Computed values

DFT (PBEsol) predicts that Sn2Zr (I4/mcm, No. 140) has a frequency of the lowest Γ-point optical mode (negative values denote imaginary frequencies) of 53.95 cm⁻¹. hybrid DFT (HSE06) predicts that Cd2CsP2Rb (P4mm, No. 99) (under biaxial strain of -1.6% in the (001) plane) has a calculated minimum direct band gap of 1.174 eV, a strain energy of 3.088 meV atom⁻¹ and an average in-plane stress (tensile positive) of -1.067 GPa. GW (G0W0@r²SCAN) gives digallium trisulfide (Ga2S3) (Imm2, No. 44) (under biaxial strain of +1% in the (001) plane) a calculated minimum direct band gap of 3.164 eV. When unstrained Ga2S3 (α, monoclinic, Cc) is measured, the optical gap is 3.44 eV. PET-OMat-S (machine-learned potential) gives FeOsTaZn (Imm2, No. 44) a highest Gamma-point phonon wavenumber of the calculated cell of 225.7 cm⁻¹. DFT (r2SCAN) predicts that BaSr2Ga3Sn3H3 (R3) has a volume of 23 A^3/atom. vdW-DF2 gives TiAl3-type Pd3In (I4/mmm) (at 5 GPa) a volume of 17 A^3/atom. EAM (force field) gives WPt2 (Immm) (remark: without LO-TO splitting) a highest Γ-point phonon frequency of 135 cm⁻¹. PBEsol+DMFT predicts that LiNbOsSn (F-43m, No. 216) has a highest long-lived on-site d-electron moment in the paramagnetic (PM) phase of 0.000 Bohr magnetons and a maximum equal-time d-shell moment of 1.695 Bohr magnetons. HSEsol predicts that AlO6Sr2V (Fm-3m, No. 225) has a calculated minimum direct band gap of 2.677 eV. HSEsol predicts that AuMoV2 (P4/mmm, No. 123) has a Debye temperature derived from elastic moduli of 333.7 K. TASK predicts that InGa6P7 (R3m) (at 4 GPa) has a calculated minimum direct band gap of 2.135 eV. DFT-LDA predicts that Pt3SeTe5 (R3, No. 146) (remark: doubtful) has a near-Fermi-level density of states (DOS, window half-width ≈ 0.2 eV) of 0.433 states/eV per atom.